Computed values

At the r2SCAN+rVV10 level, Ba-doped monoclinic ZrO2 (P21/c) with Ba on 3.12% of cation sites and charge-compensating vacancies on 1.56% of O sites (epitaxial constraint: polar phase (001), biaxial strain -2%, orientation of lowest energy for this phase, 1 SQS, Zr31BaO63) shows a Ba effective coordination number of 5.9, a d_mean(Ba), bond length of 2.548 Å, a Zr effective coordination number of 6.5, a d_mean(Zr), bond length of 2.122 Å, an O effective coordination number of 3.3 and a d_mean(O), bond length of 2.122 Å.